{"compound": "Zn₅Se₄S", "space_group": "R3m", "method": "Slack's formula on r²SCAN+D3's elastic constants", "lattice thermal conductivity at room temperature from the Slack model [W/m·K]": 3.1}